According to PET-OMAD-S (machine-learned potential), Sc2NbVSi4 in Pm (1 + 1 superlattice) has a bulk modulus B_0 of 134 GPa.

At the SevenNet-l3i5 (machine-learned potential) level, RuFeSiP in Pm (superlattice, 1/1 stacking) shows a bulk modulus B_0 of 221 GPa.

According to LDA, SrBaCl4 in P4/mmm (superlattice, 1/1 stacking) has a bulk modulus B_0 of 43 GPa.

According to SevenNet-l3i5 (machine-learned potential), VNbTa2C4 in P-6m2 (superlattice, 1/1 stacking) has a bulk modulus B_0 of 227 GPa.

At the PBEsol level, Li6O2BrCl in P4/mmm (superlattice, 1/1 stacking) shows a bulk modulus B_0 of 55 GPa.

According to MACE-MPA-0 (machine-learned potential), Au2NaK in P4/mmm has a bulk modulus B_0 of 20 GPa.

At the EAM (force field) level, Mo4NiPtAg2 in Pmm2 (1 + 1 superlattice) shows a bulk modulus B_0 of 132 GPa.

According to PBEsol, AgMgLi2 in P4/mmm (superlattice, 1/1 stacking) has a bulk modulus B_0 of 36 GPa.

According to GFN1-xTB (tight binding), Si3GeSn2 in Cm has a bulk modulus B_0 of 75 GPa.

According to PBE+D3(BJ), Na2Cs2TeS in P4mm (superlattice, 1/1 stacking) has a bulk modulus B_0 of 19 GPa.

According to MACE-MPA-0 (machine-learned potential), InBAl2Sb2AsP in Pmm2 (superlattice, 1/1 stacking) has a bulk modulus B_0 of 63 GPa.

According to LDA, MgCdZn2O4 in P-4m2 (1 + 1 superlattice) has a bulk modulus B_0 of 142 GPa.

According to rev-vdW-DF2, wurtzite AlAs in P6_3mc has a bulk modulus B_0 of 68 GPa. In the lab, AlAs (zincblende, F-43m) shows a bulk modulus of 77 GPa.

According to PBEsol, Ga2SbAs in P-4m2 (superlattice, 3/3 stacking) has a bulk modulus B_0 of 56 GPa.

At the r2SCAN level, Ag4ThLa in P6/mmm (superlattice, 2/2 stacking) shows a bulk modulus B_0 of 68 GPa.

At the MACE-MPA-0 (machine-learned potential) level, Pb2Si2CGe3 in Pmm2 shows a bulk modulus B_0 of 44 GPa.

At the MACE-MPA-0 (machine-learned potential) level, Sb3AlP4 in Pmm2 shows a bulk modulus B_0 of 44 GPa.

At the MACE-MPA-0 (machine-learned potential) level, FeMnS2O8 in C2/m (superlattice, 1/1 stacking) shows a bulk modulus B_0 of 57 GPa.

According to PBEsol, In2PAs in P-4m2 has a bulk modulus B_0 of 60 GPa.

At the MACE-MPA-0 (machine-learned potential) level, Hf2Mo2CN3 in P3m1 shows a bulk modulus B_0 of 263 GPa.

At the PBEsol level, NaAgCl2 in P4/mmm (1 + 1 superlattice) shows a bulk modulus B_0 of 41 GPa.

According to MACE-MPA-0 (machine-learned potential), Ni4GeSi3 in Pm has a bulk modulus B_0 of 157 GPa.

At the SevenNet-l3i5 (machine-learned potential) level, GaBNAs in P3m1 shows a bulk modulus B_0 of 88 GPa.

According to PET-MAD-S 1.6 (machine-learned potential), Y3Ge2F in P-4m2 has a bulk modulus B_0 of 68 GPa.

According to PET-OMat-S (machine-learned potential), LuScPBi in P21/m (2 + 2 superlattice) has a bulk modulus B_0 of 71 GPa.

At the PET-OMat-S (machine-learned potential) level, Cu4Ni2IrCo in Pc (superlattice, 2/2 stacking) shows a bulk modulus B_0 of 173 GPa.

At the EAM (force field) level, Ni2Pt4CoFe in Pmmm (superlattice, 1/1 stacking) shows a bulk modulus B_0 of 218 GPa.

At the PET-OMat-S (machine-learned potential) level, NiPdSe4 in P2/m shows a bulk modulus B_0 of 55 GPa.

According to PBE, CsCl-type KCl has a bulk modulus B_0 of 20 GPa. In the lab, it shows a bulk modulus of 28.7 GPa (B2, powder, isothermal, high-pressure phase, extrapolated to zero pressure, derivative assumed 4, static compression).

At the PET-MAD-S 1.6 (machine-learned potential) level, Al2SbAs in Pmm2 (superlattice, 3/3 stacking) shows a bulk modulus B_0 of 58 GPa.

At the PET-OMAD-S (machine-learned potential) level, BiAuBa in P6_3/mmc shows a bulk modulus B_0 of 41 GPa.

According to PBEsol, Si has a bulk modulus B_0 of 94 GPa. As measured, Si (Fd-3m) has a bulk modulus of 99 GPa (experimental reference value).